Computed values

Task: estimate the BEEF-vdW on rescaled rev-vdW-DF2 geometries result for carbon substituting for a single rhodium atom 0.8 Å beneath the silicon-terminated (011) surface of RhSi in the MnP structure (b < a < c setting, C relaxes off-site) (remark: the same calculation in rev-vdW-DF2 missed its lab check on pure metals; reference state: a whole plane shifted sideways, so it may depend on the slab's size).
Answer: energy of the impurity at this site relative to the same kind of site 3.3 Å deep (negative means more stable here) 0.04 eV

Task: estimate the r²SCAN result for an In atom (neighbours O at 2.12, 2.12, 2.16, 2.20 and 2.20 Å; nearest metal Zn at 2.98 Å; 5.64 Å from the defect) at an O vacancy holding one H (charge 0; as H on metal; the missing O was bonded to 2 Ga and 1 Zn; nearest metals Zn at 1.7 Å, Ga at 1.7 Å, Ga at 2.7 Å, Ga at 3.6 Å and In at 3.8 Å) in low-density amorphous structure of InGaZnO₄ at 4.75 grams per cubic centimetre (remark: a learned potential made the glass; it may ionize in a larger cell; this form is never the stable one in HSE06).
Answer: spin-up minus spin-down s-electron count in the atomic PAW sphere 0.014 electrons, p spin population ρp inside the atom's PAW sphere 0.009 electrons and spin-up minus spin-down d occupation in the atom's PAW sphere 0.006 electrons

Q: What does ωB97X-D3(BJ) give for gaseous InCl3(thf)⁺ (doublet, cation of: trichloro(tetrahydrofuran)indium)?
A: The Hirshfeld atomic charge of In is 0.70 e, the least positive Hirshfeld charge at a single Cl center is -0.14 e, the maximum Hirshfeld atomic charge q_max(Cl) is 0.02 e, the Hirshfeld charge on the tetrahydrofuran ligand is 0.40 e, the Hirshfeld atomic spin population of indium is 0.01 and the lowest spin population on an individual chlorine atom from Hirshfeld analysis is 0.00.

Q: What does r2SCAN-D4//PBE0-D3(BJ) give for the gas-phase reaction Al(EtCp)I2 → AlHI2 + cyclo[C(CHCH3)CHCHCHCH] (remark: not checked against measurements)?
A: The molar enthalpy of reaction at 298 K is 189.5 kJ mol⁻¹.

Q: What does r²SCAN give for an H atom (neighbours In at 1.85 Å (which has 4 O), In at 2.13 Å (5 O); nearest O at 2.52 and 2.56 Å) at an O vacancy holding two H (charge 0; as two H on metals; the missing O was bonded to 1 In, 1 Ga and 1 Zn; nearest metals Zn at 1.9 Å, Ga at 1.9 Å, In at 2.3 Å, Zn at 3.4 Å and Zn at 3.5 Å) in amorphous In-Ga-Zn-O (In:Ga:Zn = 5:1:6) (remark: such values missed their lab check, which had only other elements; a learned potential made the glass)?
A: The ²H C_Q is 0.053 MHz and the EFG asymmetry parameter η is 0.16.

Q: What does B2GP-PLYP-D3(BJ)//ωB97X-D3(BJ) give for the gas-phase dissociative ionization e⁻ + ZnCl(OCH2CF3) → Zn(OCH2CF3)⁺ (rearranged) + Cl + 2 e⁻ (remark: not checked against measurements)?
A: The Eth (thermochemical, 0 K) is 12.72 eV.

Task: estimate the HSE06 (relaxed in HSE06) result for interstitial O in amorphous In-Ga-O with an In/Ga atomic ratio of 1/5 (site where the 0 charge state forms a peroxide anion, each O coordinated to two Ga, at 1.91 and 2.07 Å for one O and 1.98 and 2.29 Å for the other) (remark: a learned potential made the glass; not checked against measurements, and a related check on crystals missed; the RPA puts such levels lower in energy; one site in one model).
Answer: (0/2-) thermodynamic transition level below the conduction band edge 1.15 eV

Task: estimate the transition-state theory on RPBE with r2SCAN+rVV10's prefactor result for a single Au adatom at a triangular-microfacet step edge (B step) on the (111) face of Cu (remark: the same calculation in r2SCAN+rVV10 missed its lab check on barriers).
Answer: jump rate per path parallel to the step at its foot, 25 °C 1.3e+06 s⁻¹, jump rate per path parallel to the step at its foot, 100 °C 2.1e+07 s⁻¹, jump rate per path parallel to the step at its foot, 250 °C 5.2e+08 s⁻¹ and jump rate per path parallel to the step at its foot, 400 °C 3.1e+09 s⁻¹

Task: estimate the HSE result for CsCl-type CdSr (structure optimized with r2SCAN).
Answer: ballistic-limit conductance per cross-sectional area, current crossing the (001) plane 0.486 ×10¹⁵ S/m², ballistic-limit conductance per cross-sectional area, current crossing the (110) plane 0.554 ×10¹⁵ S/m² and ballistic-limit conductance per cross-sectional area, current crossing the (111) plane 0.595 ×10¹⁵ S/m²

Q: What does RPBE//rev-vdW-DF2 give for the reaction RhCp(CO)2* + H* → Rh(CO)2* + CpH* on Rh(211) (remark: a bond is so stretched that an adsorbate may be little more than its pieces; the saddle is only one stage's, and another may be higher; DFT didn't follow the whole path)?
A: The barrier height from the separately adsorbed reactants is 0.88 eV.

Q: What does B2GP-PLYP-D3(BJ)//ωB97X-D3(BJ) give for gaseous InCl2(dmp) (name: dichloro(3-dimethylaminopropyl)indium) (remark: not checked against measurements)?
A: The vertical IE is 9.28 eV, the IP_ad is 8.33 eV, the adiabatic electron affinity is 0.60 eV and the VDE (anion) is 2.23 eV.

Q: What does r2SCAN+rVV10 give for one Li atom on suspended single-layer 1T-PtSe₂ with a closest-spaced pair of V_Se, one per face (transition state for permeation through the layer)?
A: The distance from the sheet's mid-plane is 0.03 Å, the electrons lost by Li according to Bader charge analysis is 0.85 e, the Hirshfeld spin moment of Li is 0.02 μ_B, the total magnetization is 1 μ_B, the minimum Li–Pt distance is 2.32 Å and the minimum Li–Se distance is 2.65 Å.

Task: estimate the r2SCAN+rVV10 result for CO adsorbed on α-cristobalite SiO2(101) with 4.9 F per nm² (coverage 0.61 per nm², intact).
Answer: net Bader charge of the adsorbate 0.01 e and vacuum level shift ΔE_vac due to adsorption -0.04 eV

Q: What does rev-vdW-DF2 give for atomic S adsorbed on Ir(111), with a quarter layer of O in fcc hollows (2×2) (surface coverage 0.98 /nm²)?
A: The min. d(S–Ir), adsorbate S to surface Ir is 2.29 Å.

Q: What does rev-vdW-DF2 give for the reaction SiO* → O* + Si* on Al/Co-terminated CoAl(110)?
A: The stretched O-Si bond length in the TS geometry (bond breaking) is 2.60 Å, the TS imaginary mode frequency with a frozen slab (absolute value) is 155 cm⁻¹, the Bader charge on the adsorbate in the transition state (net) is -1.29 e and the ZPE difference between transition state and initial state is -0.02 eV.

Task: estimate the r2SCAN on r2SCAN+rVV10 geometries result for an O atom (bonded to H and C; donating an H bond to O) of intact adsorbed tBuCOOH on hydroxylated monoclinic HfO₂(1̄11) surface (2.3 terminal OH/nm², 2.3 bridging OH/nm²) (at a coverage of 0.76/nm²) (remark: at best metastable, as a reacted form is lower).
Answer: Bader effective charge of oxygen in the ground state -1.24 e, Bader charge on O in the core-hole state, including the charge of the hole -0.71 e and increase in the adsorbate's Bader electron population with the core hole (an overestimate of the charge transfer) 0.17

Q: What does PBEsol (partly with r2SCAN force constants) + T-matrix and Boltzmann transport give for Nb_Si in beta-silicon nitride (charge state +1, free-carrier scattering neglected, directionally averaged) (remark: the same calculation in r2SCAN missed its lab check on dopants that give free carriers; the defect's scattering is probably a little low; may not be converged in the phonon mesh; this method makes the pure crystal's conductivity far too high; a defect's relative effect may be much too large)?
A: The threshold defect concentration (10% decrease in lattice thermal conductivity κ_lat, 300 K) is 3.5e+18 cm⁻³ and the threshold defect concentration (50% decrease in lattice thermal conductivity κ_lat, 300 K) is 5.4e+19 cm⁻³.

Task: estimate the HSE06 + transition-state theory with r2SCAN prefactors result for H interstitial in amorphous In-Ga-Zn-O (In:Ga:Zn = 2:1:2) (model 2 (161 atoms/cell)) (remark: a learned potential made the glass; the activation energy is too high, to judge by measurements).
Answer: Ea from an Arrhenius fit of the defect diffusivity over 100–400 °C, charge state +1 1.52 eV and log10 of the pre-exponential factor of the diffusion coefficient in cm²/s, q = +1, from 100 to 400 °C -0.8

Task: estimate the HSE06 (partly with r2SCAN force constants) + T-matrix and Boltzmann transport result for Al_Ga in α-gallium(III) oxide (defect charge q = 0, orientation-averaged) (remark: the same calculation in r2SCAN missed its lab check).
Answer: 300 K lattice thermal conductivity at a defect density of 1E17 cm-3 14.7 W/m-K, κL at 300 K with 1 × 10¹⁸ defects/cm³ 14.7 W/m-K, 300 K lattice thermal conductivity at a defect density of 1E19 cm-3 14.7 W/m-K, lattice thermal conductivity κL (300 K, 1e20 defects/cm³) 14.3 W/m-K and lattice part of the thermal conductivity at 300 K with 1 × 10²¹ defects per cm³ 12.3 W/m-K

Task: estimate the harmonic transition-state theory on r2SCAN+rVV10//rev-vdW-DF2 result for the reaction of Al(CH₃CH(CH₂)CH₃)2* with CuI* to form Al(CH₃CH(CH₂)CH₃)2I* and Cu* on aluminum-terminated θ-CuAl₂(001) (remark: the same calculation in rev-vdW-DF2 missed its lab check on barriers; the surface itself rearranges; the barrier may be too low, as DFT didn't follow the whole path).
Answer: log10(k_rev/s⁻¹) at 300 °C, per site at unit coverages 3.4

Q: What does scalar-relativistic r2SCAN give for a two-atom system of uncharged Br and Rh in free space (positive sign corresponds to δ+ on Rh, lowest electronic state obtained)?
A: The dipole moment at R = 0.3 Å is -2.20 D, the dipole moment at R = 0.45 Å is -1.67 D, the dipole moment at R = 0.5 Å is -1.09 D, the dipole moment at R = 0.6 Å is -1.30 D, the dipole moment at R = 0.7 Å is -1.62 D and the dipole moment at R = 0.8 Å is -1.14 D.

Task: estimate the harmonic transition-state theory on r2SCAN+rVV10//rev-vdW-DF2 result for the Ru(0001) surface reaction step RuOF₄(s) + BH₂(s) → RuOF₃(s) + BH₂F(s), with (s) denoting an adsorbed surface species (remark: the same calculation in rev-vdW-DF2 missed its lab check on barriers; a bond is so stretched that an adsorbate may be little more than its pieces).
Answer: log10(k_rev/s⁻¹) at 300 °C, per site at unit coverages -6.5

Task: estimate the HSE result for vacancy-compensated Ni-doped Pca2₁ ZrO₂, Ni on 9.38% of cation sites and vacancies on 4.69% of O sites (zero stress, one Zr₂₉Ni₃O₆₁ special quasirandom structure (SQS)).
Answer: mean static k value at fixed strain 27.2, static dielectric constant along the long a axis at fixed strain 20.9, static dielectric tensor component ε22 at constant strain 25.2 and εc at fixed strain (static, polar axis) 35.5

Task: estimate the DLPNO-CCSD(T)/CBS//B3LYP-D4 plus ωB97M-V/SMD solvation result for the aqueous Si(OH)F₂-CH₂SiH₃ + HF reaction (Si-C cleavage, SiC or SiCO cluster model) (3 extra explicit H2O, [etchant] = 1 M, associative alternative to the lowest pathway found) (remark: this method missed its lab check).
Answer: free energy of activation ΔG_act (25 °C, max. rise from reactants or any prior minimum) 156.3 kJ mol⁻¹